DFT results

With r2SCAN+rVV10 with HSE06 band edges, we obtain for orthorhombic Al2TiO5 (010) grown on tetragonal InGaP2 (100) [zincblende (110)] a valence offset (film less substrate) of -3.77 eV and a conduction offset (film less substrate) of -0.83 eV.
With r2SCAN+rVV10, we obtain for Zr(0001) on TiO2(101) (rutile structure) (remark: this method failed its lab check) a work of separation of 3.28 J/m², a work of adhesion (at most twice the metal's surface energy) of 3.28 J/m² and a contact angle of 47 degrees.
With r2SCAN+rVV10 with HSE06 band edges, we obtain for a cubic MgPd (110)/cubic YNiBi (110) Schottky contact (remark: this method failed a lab check: a barrier's change between two metals on one substrate) an electron barrier of 0.13 eV and a hole barrier of 0.09 eV.
Calculations on a film of orthorhombic Sb2S3 (100) on half-Heusler YNiSb (110) with r2SCAN+rVV10 yield a work of separation of 1.35 J/m², a shortest distance across of 2.16 Å and an interface dipole of 1.12 eV.
Calculations on ScNi2 on top of ZnO (0001) with r2SCAN with HSE06 band edges (remark: this method failed its lab check) yield an electron barrier of -0.61 eV and a hole barrier of 3.11 eV.
Calculations on In (101) on an YAlO3 (100) substrate with r2SCAN+rVV10 (remark: this method failed a lab check: a work of adhesion's change between two substrates) yield a work of separation of 0.75 J/m², a work of adhesion (at most twice the metal's surface energy) of 0.75 J/m² and a contact angle of 64 degrees.
Calculations on trigonal Ge2As2Te5 (0001) grown on tetragonal Ga2AsP (100) [zincblende (110)] with r2SCAN+rVV10 with HSE06 band edges yield a valence offset (film less substrate) of 0.25 eV and a conduction offset (film less substrate) of -1.06 eV.
With r2SCAN with HSE06 band edges, we obtain for YIr2 on α-Ga2O3(11-20) (remark: this method failed its lab check) an electron barrier of 0.92 eV and a hole barrier of 3.70 eV.